Calculated properties

* Cu–0.22% Y with a grain size of 60 nm and Σ5(310) grain boundaries: our DFT code (PBE) with saddles solute left in the grains 0.029 at%, segregation energy -2.04 eV
* Cu–0.22% Zr with a grain size of 60 nm and Σ5(310) grain boundaries: VASP (PBEsol) with Borisov's relation solute left in the grains 0.032 at%, segregation energy -1.75 eV
* Cu with 0.12% Ta, 200 nm grains and Σ5(100) twist boundaries: PBE segregation energy in McLean's isotherm solute left in the grains 0.084 at%
* Cu–0.15% Zr with a grain size of 150 nm and Σ5(310) grain boundaries: PBE segregation energy in McLean's isotherm solute left in the grains 0.073 at%
* Al–0.3% Ca with a grain size of 200 nm and Σ5(310) grain boundaries: our DFT code (PBE) with saddles solute left in the grains 0.236 at%, segregation energy -1.43 eV, log10 of the lifetime in hours 3.53
* 0.12% In-doped Cu with 60 nm grains and Σ5(100) twist GBs: PBE segregation energy in McLean's isotherm solute left in the grains 0.005 at%